compound & symmetry & case & theory & remark & result \\
\hline
Be$_{3}$Cd$_{2}$S$_{5}$ & I-4m2, #119 & - & MS0 & - & hole mass (harmonic mean over directions) 0.541 m_e \\
MoPbF$_{6}$ & I4/m, #87 & - & PBEsol & - & energy of formation -2.4 eV per atom \\
Sc$_{2}$GeSe$_{4}$ & Fd-3m, #227 & - & GAM & - & mean electron mass 0.74 electron masses \\
MgZn5S3Te3 & P3m1 & - & r2SCAN & - & theoretical band gap 0.7 eV \\
Zn$_{2}$PdCa$_{2}$ & Immm, #71 & - & PET-OMat-S (machine-learned potential) & - & bulk modulus 49 GPa \\
Ir$_{3}$Hf$_{2}$Y$_{2}$ & R-3m, #166 & - & TM & - & density of states within about 0.2 eV of the Fermi level 0.371 states/eV per atom \\
CuAgPdS$_{4}$ & Imma, #74 & - & BEEF-vdW & - & density of states within about 0.4 eV of the Fermi level 0.529 states/eV per atom \\
Cr$_{8}$V$_{3}$Ti & P-4m2, #115 & - & PBEsol & - & density of states within about 0.4 eV of the Fermi level 1.082 states/eV per atom \\
WNbCN & P3m1, #156 & - & PBEsol & - & density of states within about 0.2 eV of the Fermi level 0.454 states/eV per atom \\
PtNi5Si6 & Pmm2 & - & PBEsol & - & bulk modulus 190 GPa \\
ZnN$_{6}$ & C2, #5 & ε$_{biax}$ = -3% in the (001) plane & r2SCAN & - & theoretical smallest direct gap 3.587 eV \\
ZnRh$_{3}$ & Imm2, #44 & - & rMS-RPBEl & doubtful: it includes the strain energy of another functional's geometry & energy of formation -0.2 eV per atom \\